Computed values

With r²SCAN+rVV10, we obtain for orthorhombic ThKCl3F2 (space group Pnma) a density of 4.59 g/cm^3 and an E_coh of 5.00 eV/atom.